* N_Nb in NbSi<sub>2</sub>(10-12) (Si-terminated, site depth 0.7 Å), N relaxes off the site: rev-vdW-DF2 (remark: this method missed its lab check on pure metals; metastable, as a structure with a displaced host atom lies lower) formation energy of substitutional N at the Nb site relative to NH<sub>3</sub>(g) − 3/2 H<sub>2</sub>(g) and Nb(s) 3.08 eV, segregation energy E<sub>seg</sub> with respect to the same type of site at a depth of 4.1 Å (negative if this site is favoured) -1.88 eV
* *CH<sub>3</sub>CHCH<sub>2</sub> → *CH<sub>3</sub>CHCH + *H on the Al/Ni-terminated NiAl(110) facet: rev-vdW-DF2 (remark: not checked against measurements) ΔE<sub>rxn</sub> (species adsorbed separately) 0.09 eV
* H atom transfer from adsorbed CH<sub>3</sub>CH<sub>2</sub>CH<sub>2</sub> to the Al-terminated Al<sub>3</sub>Ta(110) surface, leaving CH<sub>3</sub>CHCH<sub>2</sub>*: RPBE//rev-vdW-DF2 (remark: not checked against measurements) ΔE<sub>rxn</sub> (species adsorbed separately) 0.89 eV
* substrate-free HfO<sub>2</sub> film 6 cation layers thick, cut parallel to the (101) plane of the tetragonal P42/nmc crystal, indexed on a 3.6 × 3.6 × 5.2 Å cell, bare, doped with 2 Nd for Hf and 1 O vacancy per 45 Å² cell, dopants in the outermost cation layer: one-shot HSE06 on r2SCAN+rVV10 orbitals and geometries (remark: the same calculation in r2SCAN+rVV10 missed its lab check; the doped film is only metastable; includes the doped film's leaving its phase with the dopants in the middle) segregation energy from the film's middle (negative if favorable) -0.306 eV per Nd
* bare, unpassivated (100) TiN, surface Ti atom (bonded to 5 N, and to C of the adsorbate; 0.1 Å above the adsorbate-free surface's top heavy atom) beside intact adsorbed Mo(CO)6, coverage 0.86 per nm²: r2SCAN ΔSCF on r2SCAN+rVV10 geometries (remark: its lab check passed, but had no case like this; its calibration, in a metal, may not carry over) binding energy of the Ti 2p3/2 photoemission line (zero at the Fermi level, calibrated using one measured line) 454.69 eV
* O_i defect in amorphous In-Ga-Zn oxide, cation ratio In:Ga:Zn = 3:1:1, at a site where it rests at charge 0 as a peroxide ion, with O bonded to In at 2.19 Å, In at 2.25 Å, and O bonded to Zn at 2.05 Å, In at 2.23 Å, Fermi level at the conduction band minimum, against ½O2: HISS (remark: a learned potential made the glass; not checked against measurements, and a related check on crystals missed; one site in one model; includes a lasting rearrangement of the glass) energy required to form the defect in charge state -2 -1.34 eV
* the gas-phase dissociative ionization e⁻ + tBuOH → OtBu⁺ (rearranged) + H + 2 e⁻, parent molecule: tert-butanol: PBE0-D3(BJ)//ωB97X-D3(BJ) thermochemical reaction threshold ΔE(0 K) 10.20 eV
* reaction cyclo[CH(SiH2)CHCHCHCH]* → cyclo[CH(SiH)CHCHCHCH]* + H* on Ni/Si-terminated NiSi(010) (axes b < a < c): RPBE//rev-vdW-DF2 (remark: not checked against measurements) ΔE<sub>rxn</sub> (species adsorbed separately) -0.28 eV
* free pair of neutral tellurium and mercury atoms, lowest electronic state found, head-on collision, by centre-of-mass energy: scalar-relativistic LDA (remark: not checked against measurements) r<sub>min</sub>(E = 1 eV) 2.088 Å, r<sub>min</sub>(E = 3 eV) 1.972 Å, r<sub>min</sub>(E = 10 eV) 1.775 Å, r<sub>min</sub>(E = 30 eV) 1.548 Å, r<sub>min</sub>(E = 100 eV) 1.277 Å, r<sub>min</sub>(E = 300 eV) 1.033 Å
* amorphous In-Ga-O with In:Ga = 2:1, In atom (bonded to 6 O; to 7 O without the defect; 3.93 Å from the defect) at interstitial H (charge +1; as a hydroxyl; nearest metals Ga at 2.5 Å, Ga at 2.6 Å, Ga at 2.6 Å, In at 2.8 Å and In at 2.9 Å): LAK on r2SCAN geometries (remark: such values missed their lab check, which had only other elements; a learned potential made the glass) ¹¹⁵In quadrupole coupling C_Q (eQV_zz/h) -144 MHz
* amorphous phase of In-Ga-Zn-O with 1:1:4 cation stoichiometry, Zn atom (with a share of the trapped electrons; neighbours O at 1.97, 2.02 and 2.14 Å; nearest metal Zn at 2.55 Å; 1.67 Å from the defect) at an O vacancy (charge 0; the missing O was bonded to 4 Zn; nearest metals Zn at 1.7 Å, Zn at 1.9 Å, Zn at 1.9 Å, Zn at 3.0 Å and In at 3.4 Å): r2SCAN (remark: such values missed their lab check; a learned potential made the glass) ⁶⁷Zn quadrupole coupling constant (C_Q) 22.8 MHz, EFG asymmetry parameter η 0.46
* a-HfO<sub>2</sub> (6.7 OH/nm²), reaction MoO2Br2 → MoO2Br* + Br*, 1.19 nm² cell: ωB97M-V//r2SCAN+rVV10 (remark: not checked against measurements; one patch of a glass that a learned potential made; other bonds change too) reaction energy from the separated reactants to the adsorbed products -1.82 eV
* wurtzite AlN alloyed with La at 16.7% of the cation sites, (0001) film at 0% biaxial strain, one quasi-random Al40La8N48 cell, lowest unconstrained path found for polarization reversal in 48 formula units: LDA (remark: not checked against measurements) energy barrier to polarisation reversal, ΔE<sub>b</sub> 46.6 meV per formula unit
* MoO<sub>2</sub>(NH<sub>3</sub>)Br(ads) on β-Mo<sub>2</sub>N(001) (Mo/N-term.): r2SCAN+rVV10//rev-vdW-DF2 (remark: the same calculation in rev-vdW-DF2 missed its lab check) formation energy referenced to solid Mo and gas-phase HBr, NH<sub>3</sub>, H<sub>2</sub>O and H<sub>2</sub> -5.27 eV
* transformation of S(O)<sub>2</sub>(OH)(OOH) plus GeH<sub>2</sub>(SiH<sub>3</sub>)<sub>2</sub> into H<sub>2</sub>SO<sub>4</sub> plus GeH<sub>2</sub>(SiH<sub>3</sub>)(OSiH<sub>3</sub>) under aqueous conditions, undissociated molecules at 1 mol/L in pure water, no explicit solvent: r2SCAN-D4/SMD//B3LYP-D4 (remark: checked against only a few measurements) ΔG at 25 °C -422.3 kJ/mol
* clean Ru(0001), reaction SiMe2(C2H4CF3)(NMe2) → SiMe2(C2H4CF3)* + NMe2* (SiMe2(C2H4CF3)(NMe2) = (dimethylamino)dimethyl(3,3,3-trifluoropropyl)silane), 1.01 nm² cell: r2SCAN+rVV10 (remark: crowded by its periodic images) Si–N separation at the saddle point for the bond that breaks 1.97 Å, lower bound on the saddle-point imaginary frequency 80 cm-1
* polar Pca2₁ Hf<sub>0.5</sub>Zr<sub>0.5</sub>O<sub>2</sub> containing Ni on 6.25% of cation sites together with compensating O-site vacancies on 3.12% of O sites, stress-free, one quasi-random Hf15Zr15Ni2O62 cell, uniform polarization reversal through the tetragonal structure: PBEsol (remark: the same calculation in r2SCAN+rVV10 missed its lab check; the tetragonal structure is distorted; real films switch at far lower fields) forward-switching intrinsic E<sub>c</sub>, from the steepest gradient of the energy–polarization path 11.6 MV/cm, E<sub>c</sub>,int from the path's maximum slope, backward direction 14.5 MV/cm
* amorphous InGaZnO4, Zn atom (with a share of the trapped electrons; neighbours O at 2.01, 2.02, 2.20 and 2.35 Å; nearest metal Zn at 2.38 Å; 4.31 Å from the defect) at interstitial H (charge -1; as a hydroxyl; nearest metals Zn at 2.5 Å, Ga at 2.7 Å, Zn at 2.7 Å, In at 2.8 Å and Zn at 2.8 Å): HSE06 ΔSCF on r2SCAN geometries (remark: not checked against measurements; a learned potential made the glass; metals trap two of the electrons, and in HSE06 such forms are almost never as stable as charge +1; includes a lasting rearrangement of the glass; without the cell's charged background, about 0.2 eV higher per unit of positive charge) core-electron binding energy shift ΔCEBE of Zn 2p from the Zn mean in the defect-free film -0.01 eV
* a 4-layer stack of BN in Ab Bc Ab Bc stacking, sites lettered from the bottom, anions in capitals, in an applied vertical field D/ε0, positive upward, atoms held fixed, steps are vacuum above minus below, without the applied field's own drop: r2SCAN+rVV10 (remark: not checked against measurements) potential step at an applied field of 2 V/nm 1761.0 mV
* monoclinic P21/c Hf<sub>0.5</sub>Zr<sub>0.5</sub>O<sub>2</sub> co-doped with Ba (6.25%) and Ta (12.5%) on the cation sublattice, stress-free, one quasi-random Hf13Zr13Ta4Ba2O64 cell: LDA mean static relative permittivity at constant strain 21.1, lowest principal static κ at fixed strain 16.6, intermediate principal clamped static permittivity ε^S 22.6, highest principal component of the static clamped-strain permittivity 23.9
* bare Rh(111), Cl atom (bonded to 3 Rh of the surface) of reacted SiMe3Cl (split into C2H6Si (on Rh), CH3 (on Rh) and Cl (on Rh)), coverage 1.01 per nm²: r2SCAN ΔSCF on r2SCAN+rVV10 geometries (remark: not checked against measurements; other products may be lower) core-level Cl 2p3/2 binding-energy shift (relative to Cl bonded to Si in gaseous SiMe3Cl, after adding the adsorbate-free surface's work function) -1.62 eV, initial-state part of the Cl 2p3/2 shift (relative to Cl bonded to Si in gaseous SiMe3Cl, after adding the adsorbate-free surface's work function) 1.95 eV, final-state (screening) part of the Cl 2p3/2 shift (relative to Cl bonded to Si in gaseous SiMe3Cl, after adding the adsorbate-free surface's work function) -3.57 eV
* clean InAs (110) facet, reaction P (adatom) + As (top layer) → P (top layer) + As (adatom) (an adatom's exchange into the top layer), 1.57 nm² cell: rev-vdW-DF2//r2SCAN+rVV10 (remark: not checked against measurements; a lower path may exist) E<sub>a</sub> 0.49 eV, E<sub>a</sub>,rev 0.60 eV, ΔE‡_overall, largest rise from any state to a subsequent one 0.49 eV
* tetragonal (P42/nmc) Hf0.5Zr0.5O2 with Al on 3.12% of the cation sites and Ta on 3.12% of the cation sites, stress-free, one quasi-random Hf15Zr15AlTaO64 cell: LDA (remark: not checked against measurements) calculated bandgap (counting any defect levels) 3.78 eV
* amorphous SiO_x (x = 1.5) in a supercell of composition Si<sub>44</sub>O<sub>66</sub>, reaction Si-Si + H2O → Si-OH + H-Si of one molecule with one Si-Si bond, lowest found in a search over such bonds: r2SCAN+rVV10 (remark: this method missed its lab check on reaction energies; the glass is a bond-switching model) energy of reaction from the separated gas molecule and glass, negative when energetically favored -1.50 eV
* amorphous Ga-Zn-O with Ga:Zn = 5:1, Ga atom (with a share of the trapped electrons; neighbours O at 1.86, 1.90 and 1.97 Å; nearest metal Zn at 2.46 Å; 3.35 Å from the defect) at interstitial H (charge -1; as a hydroxyl; nearest metals Ga at 2.3 Å, Zn at 2.8 Å, Ga at 3.0 Å, Ga at 3.1 Å and Ga at 3.1 Å): r2SCAN ΔSCF (remark: not checked against measurements; a learned potential made the glass; metals trap two of the electrons, and in HSE06 such forms are almost never as stable as charge +1; without the cell's charged background, about 0.2 eV higher per unit of positive charge) core-electron binding energy shift ΔCEBE of Ga 2p from the Ga mean in the defect-free film -0.85 eV
* aluminium nitride [P6<sub>3</sub>mc, #186], nitrogen recoil atom, wurtzite structure, bonded to 4 Al, 192-atom cell at 0 K, kicked along [-0.79 -0.21 1 -0.34], 40° from pointing at a bonded neighbour, on a line that passes 1.2 Å from the Al atom 1.5 Å ahead, one trajectory after a recoil of 29.7 eV: r2SCAN molecular dynamics recoil atom displacement after 2.78 fs 0.55 Å, recoil atom displacement after 3.91 fs 0.76 Å, recoil atom displacement after 5.09 fs 0.96 Å, recoil atom displacement after 7.7 fs 1.34 Å, recoil atom displacement after 11.41 fs 1.83 Å, recoil atom displacement after 17.85 fs 2.55 Å
* fluorinated rutile TiO<sub>2</sub>(110) surface with 5.2 terminal and 5.2 bridging F atoms per nm², etch step *TiF2 + HCl(g) → *TiF2-Cl + H (on 1 O) (HCl splitting its H-Cl bond), at a site where one Ti atom starts bonded to O at 1.86, O at 1.90, O at 1.90, O at 2.02, F at 1.97, F at 1.97 Å, 1.15 nm² cell: r2SCAN+rVV10 (remark: not checked against measurements; a surface atom is also pulled from its site; sensitive to the slab's thickness; the surface is metastable, as it has a lower form) energy of reaction, separated reactants to product 0.75 eV
* wurtzite AlN with Gd on 33.3% of the cation sites, (0001) film at 0% biaxial strain, one quasi-random Al32Gd16N48 cell, lowest unconstrained path found for polarization reversal in 48 formula units: PBEsol (remark: not checked against measurements) energy barrier to polarisation reversal, ΔE<sub>b</sub> 26.9 meV per formula unit
* gaseous WOCl3, name: trichlorooxotungsten: ωB97M-V//ωB97X-D3(BJ) cation energy change on optimisation from the neutral molecule's geometry -0.46 eV, change in anion energy upon geometry optimization from the neutral structure -0.43 eV
* (10-14) MgCl<sub>2</sub>, reaction Mg* + 2 Cl* + DME(g) → Mg vacancy + MgCl2(DME)(g) (DME = 1,2-dimethoxyethane) at a top Mg atom (originally bonded to 5 Cl), 1.56 nm² cell: ωB97M-V//r2SCAN+rVV10 (remark: not checked against measurements) overall energy of reaction per atom etched 1.51 eV
* one Cl atom replacing one O atom in amorphous In-Ga-Zn oxide (In:Ga:Zn atomic ratio 2:2:1), at an O site originally bonded to Ga at 1.86 Å, In at 2.09 Å, In at 2.23 Å, Fermi level at the conduction band minimum, against ½Cl2 and ½O2: HISS (remark: a learned potential made the glass; not checked against measurements; one site in one model; the ion has left its site, so it's more like an interstitial near a neutral vacancy) energy required to form the defect in charge state -1 2.00 eV
* breaking of the Sn-O bond in a cluster model of SnO<sub>2</sub>, Sn(OH)<sub>3</sub>-OSn(OH)<sub>3</sub>, on reaction with OH⁻ in the aqueous phase, 1 further explicit water, etchant at 1 mol/L, hydrolysis: LC-ωPBE-D3(BJ)/SMD//B3LYP-D4 (remark: this method missed its lab check; the metal has fewer neighbors than in many solids, so may react far more easily than its film; the metal may hold too few waters; with so few waters the separated reactants lie too high, so the etchant seems too reactive; ωB97M-V's barriers on metals are below measured ones; forms with a further bridge, which can be much lower, were left out) effective activation Gibbs energy at 25 °C (maximum rise above the lowest preceding minimum, reactants included) 45.7 kJ/mol, log₁₀(k<sub>TST</sub>/s⁻¹) per bond (25 °C, [etchant] = 1 M) 4.8